Calculated properties

F-covered α-quartz SiO$_{2}$(0001) at 9.7 F nm⁻², etch step (*O)2SiF2 + Cl2(g) → (*O)SiClF2 + *OCl (Cl2 breaking the Si-O back bond), lateral cell area of 1.44 nm² by ωB97M-V//r2SCAN+rVV10 with a CCSD(T) cluster correction (remark: not checked against measurements) -> pre-reaction adsorption energy, negative for a bound state -0.19 eV, energy of the product relative to the separated reactants 1.97 eV